Simulation summary

Within r2SCAN, ZrO2 (zirconium(IV) oxide) (Pbca, no. 61) is found to have a bulk over shear modulus of 2.59, a longitudinal sound speed of 7.33 km/s, a transverse sound speed of 3.70 km/s, a mean sound speed of 4.15 km/s, a Debye temperature of 521 K and a minimum lattice thermal conductivity of 1.5 W/(m K). When ZrO2 (phase not stated) is measured, the longitudinal speed of sound is 7020 m/s (ceramic, sample density 5.70 g/cm3) and the transverse speed of sound is 3660 m/s (ceramic, sample density 5.70 g/cm3). Within r2SCAN+rVV10, BaS6SbTa (P312, no. 149) is found to have a bulk over shear modulus of 3.64, a longitudinal sound speed of 3.77 km/s, a transverse sound speed of 1.69 km/s, a mean sound speed of 1.90 km/s, a Debye temperature of 189 K and a minimum lattice thermal conductivity of 0.44 W/(m K). Within r2SCAN, YZn11 (I4_1/amd, no. 141) (remark: metallic, and in good metals electrons carry most of the heat) is found to have a bulk over shear modulus of 1.80, a longitudinal sound speed of 4.78 km/s, a transverse sound speed of 2.70 km/s, a mean sound speed of 3.00 km/s, a Debye temperature of 361 K and a minimum lattice thermal conductivity of 0.92 W/(m K). Within r2SCAN, AlLa6Y (P4/mmm, no. 123) is found to have a bulk modulus of 32 GPa.